| Crystal | Space group | Theory | Result |
|---|---|---|---|
| K4ThPu3S8 | R-3m | r2SCAN+rVV10 | mean atoms-in-molecules (AIM) basin volume for K 21.0 Å³; mean atoms-in-molecules (AIM) basin volume for Th 21.1 Å³; mean atoms-in-molecules (AIM) basin volume for Pu 21.5 Å³; mean atoms-in-molecules (AIM) basin volume for S 33.1 Å³ |
| Sc2InPuO8 | Cmmm | r²SCAN | calculated VBM–CBM gap 1.5 eV |
| U$_{2}$RaO$_{7}$ | I4$_{1}$/amd | HSE | calculated VBM–CBM gap 4.1 eV |
| PuLiRbS$_{3}$ | P2$_{1}$/m | r2SCAN+rVV10 shifted to the HSE06 gap | 589 nm refractive index along an indicatrix axis inclined at 21° to a 2.12; refractive index at 38° from [001] at a wavelength of 589 nm 2.61; b-axis refractive index at 589 nm 2.53 |
| Ir$_{2}$TiHfLi$_{2}$Ge$_{2}$ | P-4m2 | r²SCAN | first-neighbor distance r(Li–Ge) 2.60 Å; first-neighbor distance r(Li–Ti) 2.60 Å; first-neighbor distance r(Ir–Ge) 2.63 Å; first-neighbor distance r(Ti–Ir) 2.63 Å; first-neighbor distance r(Hf–Ir) 2.69 Å |
| SiI3 | R-3 | r2SCAN+rVV10 | B/G ratio 1.51; longitudinal wave velocity 2.00 km s⁻¹; v$_{t}$ 1.18 km s⁻¹; Debye sound velocity v$_{D}$ 1.31 km s⁻¹; Debye temperature (Θ$_{D}$) 113 K; glass limit of κ$_{lat}$ 0.20 W/(m K) |
| SnIn$_{4}$CaS$_{8}$ | R3m | r2SCAN+rVV10 | formation energy -0.9 eV atom⁻¹ |
| Sn$_{6}$Cu$_{3}$Y$_{2}$ | I4mm | r²SCAN | occupation n_4d per Y atom 2.2; occupied Y 4d band centre relative to E$_{F}$ -2.42 eV; occupation n_3d per Cu atom 9.7; occupied Cu 3d band centre relative to E$_{F}$ -3.56 eV; occupation n_5s per Sn atom 1.4; occupied Sn 5s band centre relative to E$_{F}$ -7.59 eV |
| CsRb2PuF6 | P21/c | r2SCAN+U | occupation n_5f per Pu atom 5.2; VBM-referenced center of mass of the occupied Pu 5f partial DOS -0.47 eV; occupation n_2p per F atom 5.7; VBM-referenced center of mass of the occupied F 2p partial DOS -5.06 eV |
| cubic Cu$_{2}$O$_{4}$Se | - | r²SCAN | effective DOS N$_{v}$ (T = 300 K) 1.2e+21 cm^-3; ΔE to next VB (same spin) 0.00 eV; energy separation between the spin-up and spin-down valence-band maxima 0.22 eV |
| Os$_{2}$NaCsO$_{8}$ | P-3m1 | r²SCAN | electron band mass 13.00 m_e |
| Na$_{3}$LiN$_{4}$O$_{12}$ | R32 | r2SCAN with spin–orbit coupling | spin splitting of the valence band 1 meV; conduction-band spin splitting 0.00 meV |